Calculated properties

crystal, symmetry, method, remark, highest zone-center phonon [cm⁻¹]
C4H10N2O4, "P2_12_12_1, orthorhombic", HSE06+D3(BJ), without LO-TO splitting, 3641